Calculated properties

- Sr2MnTe2F2 in No. 115: r2SCAN+rVV10 largest single-site spin moment (m_max) 4.386 Bohr magnetons
- TaMo15 in Pm-3m, Nb substituting for Mo (site 2 of 4), 1 in 30: HSE06 DOS near EF (about ±0.4 eV) 0.406 states/eV per atom